formula & case & functional & remark & ΔEel for the reaction [eV] & free energy of reaction, ΔGr, at 200 °C and a partial pressure of 1 bar for each gas [eV] & free energy of reaction, ΔGr, at 300 °C and a partial pressure of 1 bar for each gas [eV] & free energy of reaction, ΔGr, at 400 °C and a partial pressure of 1 bar for each gas [eV] \\
\hline
reaction MoO2F2(g) + 1/2 chd(g) → Mo(s) + 1/3 C6H6(g) + CO2(g) + 2 HF(g) & chd: 1,3-cyclohexadiene & rev-vdW-DF2 & this method missed its lab check, putting depositions too far uphill & 1.25 & 0.13 & -0.09 & -0.32 \\
reaction Ru(Me-amd)2(CO)2(g) + 4 Zn(C2H5)2(g) → Ru(s) + 4 Zn(g) + 10 C2H4(g) + 4 HCN(g) + 2 CO(g) + 7 H2(g) & Me-amd: N,N'-dimethylacetamidinate & r²SCAN+rVV10//rev-vdW-DF2 & this method missed its lab check, putting depositions too far uphill & 21.54 & 5.18 & 2.27 & -0.64 \\